Simulation summary

Compound & Case & Method & Remark & Lower limit of [log10 R$_{uptake}$(bare SiGe) − log10 R$_{uptake}$(SiO$_2$)] at 400 °C & Lower limit of [log10 R$_{uptake}$(bare SiGe) − log10 R$_{uptake}$(SiO$_2$)] at 500 °C & Lower limit of [log10 R$_{uptake}$(bare SiGe) − log10 R$_{uptake}$(SiO$_2$)] at 600 °C & Upper bound on log10 of the uptake rate ratio of bare SiGe to SiO$_2$ at 400 °C & Upper bound on log10 of the uptake rate ratio of bare SiGe to SiO$_2$ at 500 °C & Upper bound on log10 of the uptake rate ratio of bare SiGe to SiO$_2$ at 600 °C \\
\hline
bare Si0.5Ge0.5(100), with buckled dimers (p(2×2)) versus amorphous SiO2 with 4.1 OH per nm² & initial uptake of (tert-butyl)phosphine with no inhibitor, precursor at 10 Pa & transition-state theory on rev-vdW-DF2//r2SCAN+rVV10 (no better than guessing on published processes) & this method missed its lab check on sticking probabilities; first steps on ideal surfaces, not a film's selectivity; one patch of a glass that a learned potential made; the limits are for a further step that takes 1 s or no time; the slab has a lower form; this approach missed its lab check on selectivity; uptake on SiO2 may be too low; uptake on bare SiGe may be too low & 12.1 & 8.9 & 6.5 & 19.4 & 17.2 & 15.4 \\